Calculated properties

compound	symmetry	system	theory	remark	mean electron effective mass [electron masses]
BiLaTe	Pnma	-	MS1	-	0.42
Cl6PdTl2	Fm-3m	-	rev-vdW-DF2	-	0.69
O3SnTi	P21/m	-	r²SCAN	doubtful	3.37
S3SbSc	P21/m	two-dimensional crystal, 2-layer	rev-vdW-DF2	-	0.63